Compound	Space group	System	Method	Result
Pt₃Au₂	R-3m, rhombohedral	start: PBEsol	G0W0 from PBEsol	lifetime of electrons at 2 eV by G0W0 from PBEsol 7.1 fs; inelastic mean free path of electrons at 2 eV by G0W0 from PBEsol 8.8 nm; lifetime of holes at 2 eV by G0W0 from PBEsol 2.7 fs; inelastic mean free path of holes at 2 eV by G0W0 from PBEsol 1.0 nm; inelastic mean free path of electrons at 5 eV by G0W0 from PBEsol 2.6 nm
Li₅Cu₂Fe₅O₁₂	C2, monoclinic	-	r²SCAN+U+rVV10	volume 9.1 Å³/atom
VW₃	Immm, orthorhombic	spin-orbit: if heavy	the Boltzmann equation for a metal (r²SCAN, scaled by Ziman's formula, with PBEsol's spin-orbit correction)	phonon-limited resistivity at 77 K by Ziman's formula in r2SCAN, with any correction for spin-orbit coupling 0.56 μΩ cm
ZnHfO3	R-3	-	PBE0	static dielectric constant 19.6
ScHf2N3	C2/m	-	DFT-r2SCAN	width of the clear window above the lowest plasmon 0.19 eV; width of the hyperbolic range of photon energy 0.00 eV; chroma C* 34; lightness L* 96; redness a* -12; yellowness b* 32
Zn₂GeO₄	Imma, orthorhombic	-	r²SCAN+U	formation energy -1.81 eV/atom
AlMoO₃	P2₁/m, monoclinic	-	r²SCAN+U	free path beyond which half of the heat is carried at 300 K by the Boltzmann equation in r2SCAN+U 114.9 nm; share of the heat-carrying phonons' scattering that is by four-phonon collisions at 300 K by the Boltzmann equation in r2SCAN+U 3.8 %
(010) Sn₂Nb₂O₇ surface	C2/m, monoclinic	-	DFT-r2SCAN	ionization potential 5.42 eV